Calculated properties

We ran r2SCAN on orthorhombic V6CrRu5 (space group Immm) and found that its elastic constant (C44) is 105 GPa, its elastic constant (C55) is 120 GPa and its elastic constant (C66) is 105 GPa.
We ran r2SCAN on cubic CaIrP (space group P213) and found that its elastic constant (C11) is 135 GPa, its elastic constant (C12) is 102 GPa and its elastic constant (C44) is 43.3 GPa.
We ran r2SCAN+U on triclinic LiVO(PO4) (space group P-1) and found that its elastic constant (C44) is 60.3 GPa, its elastic constant (C55) is 67.0 GPa, its elastic constant (C66) is 68.4 GPa, its elastic constant (C14) is -7.6 GPa, its elastic constant (C15) is 18.5 GPa and its elastic constant (C16) is -20.7 GPa.
When tetragonal SrRh2Cu4 (space group I4/mmm) is calculated with r2SCAN, the elastic constant (C11) is 173 GPa, the elastic constant (C12) is 111 GPa, the elastic constant (C13) is 88.1 GPa, the elastic constant (C33) is 240 GPa, the elastic constant (C44) is 41.6 GPa and the elastic constant (C66) is 66.2 GPa.
We ran r2SCAN on rhombohedral Ba6RhPtAu2 (space group R3) and found that its elastic constant (C15) is 0.7 GPa.
When orthorhombic Mg2MnRh3 (space group Cmmm) is calculated with r2SCAN, the elastic constant (C44) is 92.9 GPa, the elastic constant (C55) is 92.6 GPa and the elastic constant (C66) is 53.2 GPa.
We ran r2SCAN+rVV10 on 1T-ZrSe2 (space group P-3m1) and found that its elastic constant (C11) is 118 GPa, its elastic constant (C12) is 24.3 GPa, its elastic constant (C13) is 9.0 GPa, its elastic constant (C33) is 38.1 GPa, its elastic constant (C44) is 11.4 GPa and its elastic constant (C14) is -3.4 GPa.
When Sc4Pd2Al (space group R-3m) is calculated with r2SCAN, the elastic constant (C11) is 120 GPa, the elastic constant (C12) is 95.8 GPa, the elastic constant (C13) is 61.0 GPa, the elastic constant (C33) is 118 GPa, the elastic constant (C44) is 40.1 GPa and the elastic constant (C14) is 4.6 GPa.
We ran r2SCAN on orthorhombic Ca3La3Au4 (space group Amm2) and found that its elastic constant (C44) is 4.4 GPa, its elastic constant (C55) is 17.5 GPa and its elastic constant (C66) is 18.8 GPa.
We ran r2SCAN on tetragonal Zr5Ni (space group P4/mmm) and found that its elastic constant (C11) is 175 GPa, its elastic constant (C12) is 56.2 GPa, its elastic constant (C13) is 85.8 GPa, its elastic constant (C33) is 127 GPa, its elastic constant (C44) is 50.2 GPa and its elastic constant (C66) is 26.9 GPa.
We ran r2SCAN on TbMoO4Br (space group P-1) and found that its elastic constant (C45) is 2.1 GPa, its elastic constant (C46) is 4.3 GPa and its elastic constant (C56) is 0.8 GPa.
When Gd3FeO6 (space group Cmc21) is calculated with r2SCAN+U, the elastic constant (C44) is 52.4 GPa, the elastic constant (C55) is 47.1 GPa and the elastic constant (C66) is 47.1 GPa.
We ran r2SCAN+rVV10 on AsP3 (space group Cm) and found that its elastic constant (C44) is 57.0 GPa, its elastic constant (C55) is 5.4 GPa, its elastic constant (C66) is 14.8 GPa, its elastic constant (C15) is -0.3 GPa, its elastic constant (C25) is -1.5 GPa and its elastic constant (C35) is 1.8 GPa.
When cubic LaPd3S4 (space group Pm-3n) is calculated with r2SCAN, the elastic constant (C11) is 152 GPa, the elastic constant (C12) is 85.5 GPa and the elastic constant (C44) is 37.4 GPa.
We ran r2SCAN+U on CaBiFe2O6 (space group R3) and found that its elastic constant (C11) is 273 GPa, its elastic constant (C12) is 135 GPa, its elastic constant (C13) is 85.5 GPa, its elastic constant (C33) is 173 GPa, its elastic constant (C44) is 63.9 GPa and its elastic constant (C14) is 9.3 GPa.
We ran r2SCAN+rVV10 on rhombohedral La2GeI2 (space group R-3m) and found that its elastic constant (C11) is 60.9 GPa, its elastic constant (C12) is 16.8 GPa, its elastic constant (C13) is 11.8 GPa, its elastic constant (C33) is 30.6 GPa, its elastic constant (C44) is 9.5 GPa and its elastic constant (C14) is -4.1 GPa.